With r²SCAN+D3(BJ), we obtain for beta-bismuth(I) iodide (space group C2/m) a shortest interatomic distance involving Bi of 3.029 Å. Calculations on Bi2Se2Te (space group Pm) with r²SCAN+D3(BJ) yield a shortest interatomic distance involving Bi of 2.824 Å. Calculations on BNT (space group C2/c) with HSE06 yield a shortest interatomic distance involving Bi of 2.105 Å. With PBEsol, we obtain for monoclinic Ba2BiTaO6 a shortest interatomic distance involving Bi of 2.336 Å.